MFM capacitor at 0 V (ferroelectric: tetragonal P4mm PbZr0.5Ti0.5O3 (001), both electrodes: Cu (001)), 16 cation planes thick, ending in (Zr,Ti)O2 below and PbO above, ordered alloy, fcc Cu strained to fit the film, single domain, polarized away from the top interface, planes counted from the interface that the polarization points away from / r²SCAN+rVV10 (remark: not checked against measurements; an interface reacted) / average Bader charge of the cations in cation plane 7: 1.40 e / average Bader charge of the cations in cation plane 8: 2.46 e / average Bader charge of the cations in cation plane 9: 1.40 e / average Bader charge of the cations in cation plane 10: 2.46 e / average Bader charge of the cations in cation plane 11: 1.40 e / average Bader charge of the cations in cation plane 12: 2.46 e